First-principles data

trigonal Sc3CuZn3Si2 (P31m, No. 157) / hybrid DFT (HSE06) / D(E) averaged from about 0.4 eV below to about 0.4 eV above EF 0.225 states/eV per atom